According to ωB97M(2) with measured sublimation enthalpies, the conversion of gas-phase W(C6H6)2 to solid elemental tungsten and 2 equiv of C6H6 gas (remark: the same calculation in ωB97M-V missed its lab check) has a reaction enthalpy at 298 K of -1.69 eV.

According to CCSD(T) with measured sublimation enthalpies, the reaction Ru(Me-amd)2(CO)2(g) + 17/2 O2(g) → Ru(s) + 6 CO2(g) + 4 HCN(g) + 7 H2O(g) (Me-amd: N,N'-dimethylacetamidinate) has a reaction enthalpy at 298 K of -33.70 eV.

At the ωB97M-V with measured sublimation enthalpies level, the reaction Rh(EtCp)(chd)(g) + 13/2 O3(g) → Rh(s) + C6H6(g) + 7 CO2(g) + 11/2 H2O(g) (chd: 1,3-cyclohexadiene) (remark: this method missed its lab check) shows a reaction enthalpy at 298 K of -55.14 eV.